Computed values

r²SCAN+rVV10 run on thenardite-type disilver sulfate, (001) surface finished: E_surf = 0.6 J/m2
HSE06 run on triclinic Ca11MgGa8Al3Si12AsN36 [P1, #1] finished: calculated band-gap energy (incl. SOC) = 3.57 eV
PBEsol run on monoclinic Y3BiO3 [C2/m, #12] finished: calculated energy band gap = 0.2 eV
r²SCAN with spin-orbit coupling run on Hg3Zn2Be5Te10 [C222] finished: r²SCAN spin-splitting energy ΔE at the VBM = 0.000 meV, linear spin-splitting coefficient at the valence band maximum (r2SCAN) = 0.06 eV Å, Rashba character of the spin texture around the valence band maximum in r²SCAN = 0.00 %, r²SCAN VB-edge uniaxial spin fraction = 70 %, overall proportion of VBM spin polarization along one axis from r2SCAN = 51 %
PBEsol run on Ca2CuAl2Si3 [P3m1] finished: bulk modulus = 64 GPa
r2SCAN run on KNa7Ba4Mg4(PO4)8 [P1], interstitial Na finished: relaxation volume Ω_rel of an interstitial sodium atom = 35.1 Å3
r²SCAN+rVV10 run on Pt3Rh4Se13 [P3] finished: ΔH_f = -0.4 eV per atom
G0W0@r²SCAN (with r²SCAN's spin-orbit coupling added) run on trigonal CsCa2NH2 [P-3m1, #164] finished: calculated minimum direct band gap (G0W0+SOC) = 1.85 eV, calculated offset of the smallest direct gap above the band gap in G0W0 with SOC = 0.00 eV
r2SCAN run on rhombohedral Ti4Au6N3 [R-3m, #166] finished: bulk modulus = 184 GPa
PBEsol run on orthorhombic Pt3Si [Pnma, #62] finished: total magnetic moment per atom = 0.0 Bohr magnetons per atom
r2SCAN run on PdAl2 [Fm-3m], (111) surface finished: work function Φ = 4.1 eV
r2SCAN run on cubic Cd16PdTe16 [I-43m, #217] finished: total magnetic moment per atom = 0.0 Bohr magnetons per atom
r2SCAN run on trigonal Zr11Rh4B25 [P-3m1, #164] finished: density = 6.72 g/cm^3, decomposition energy (negative if stable) = 48 meV atom⁻¹, energy of cohesion = 6.88 eV per atom, density of states at the Fermi level = 0.19 per eV per atom
r2SCAN run on hexagonal BaIr2Al9 [P6/mmm, #191] finished: rigidity modulus = 61 GPa, modulus of elasticity = 150 GPa
r2SCAN run on Sc2Zr3CoNi4Sn5 [C2], (31-1) surface finished: E_surf = 1.6 J/m2
PBEsol run on monoclinic AgAl2O4 [P21/m, #11] finished: percentage area of the main crystallographic form in the equilibrium habit = 74 %, equilibrium crystal shape (ECS) elongation = 1.01